Simulation summary

Pt5Pd4 (space group Immm, No. 71), (010) surface, d_slab = 12.4 Å by DFT-PBEsol → average DOS within approximately ±0.2 eV of the Fermi level 2.064 states/eV per atom
Ag3Sc2AlO6 (space group C2/m, No. 12) by DFT (r2SCAN) → density 5.780 g cm⁻³, mean nearest-neighbour (NN) spacing 2.000 Å, lattice parameter a 5.374 Å, length of lattice vector b 9.311 Å, unit-cell parameter c 6.418 Å, lattice angle β of the conventional cell 106.3 deg
D019 Ti3Sn (space group P6_3/mmc, No. 194), (0001) surface, d_slab = 9.4 Å by DFT (r2SCAN) → surface formation energy 1.68 J/m²
MgVO3 (space group Cmcm), Al substituting for V, 1 in 8 by AM05 (remark: doubtful: it includes the strain energy of another functional's geometry) → substitution energy -0.47 eV
MnCoTe2 (space group P-4m2) by r2SCAN+rVV10 → total magnetic moment per atom 1.39 μB/atom
BaLa2ZnS5 (space group I4/mcm, No. 140), Ca on the La site, substituted fraction x = 1/8 by DFT (r2SCAN) → lattice parameter a 7.979 Å, unit-cell parameter c 13.68 Å, ⟨d⟩ from the doped site to its 8 NNs 3.023 Å, change in average atomic volume -0.692 %
Ti2Ag (space group I4/mmm, No. 139), Si on the Ag site, substituted fraction x = 1/9 by HSE12s → average DOS within approximately ±0.4 eV of the Fermi level 0.513 states/eV per atom
Co2AlSi2 (space group P-3m1, No. 164), Cu on the Al site, substituted fraction x = 1/6 by DFT-PBEsol → average DOS within approximately ±0.4 eV of the Fermi level 0.391 states/eV per atom
In2Ga5Sb7 (space group I-4m2), Si substituting for Ga (site 1 of 3), 1 in 10 by r2SCAN+rVV10 (remark: doubtful) → substitution energy 1.42 eV
ordered BaSn0.5Ge0.5 (space group Amm2, No. 38), (010) surface, d_slab = 10.3 Å by DFT (r2SCAN) → average DOS within approximately ±0.2 eV of the Fermi level 0.690 states/eV per atom
MgZrRhZn (space group F-43m, No. 216), Cd on the Mg site, substituted fraction x = 1/8 by DFT (r2SCAN) → lattice parameter a 6.462 Å, ⟨d⟩ from the doped site to its 8 NNs 2.840 Å, change in average atomic volume 0.266 %
Ba3BiO (space group R-3m), Sb substituting for Bi, 1 in 7 by optB88-vdW (remark: doubtful: it includes the strain energy of another functional's geometry) → substitution energy -0.18 eV
BaCaNi4Ge2 (space group P-6m2), (11-20) surface, 8.1 Å film by HSE12s (remark: doubtful: it includes the strain energy of another functional's geometry) → surface formation energy 1.13 J/m²
InGa4AlSb6 (space group Pm), neutral Al-on-Sb antisite (site 5 of 6), 24-atom cell, from the pure elements by MACE-MPA-0 (machine-learned potential) → E_f 1.08 eV
Ga6PAs5 (space group P-4m2, No. 115) by SCAN → calculated largest E_g near the Fermi energy 0.891 eV, calculated HOMO-LUMO energy gap ΔE_HL 0.891 eV
ScHfRhCo (space group F-43m), (110) surface, 4.5 Å film by DFT (r2SCAN) → work function φ 3.81 eV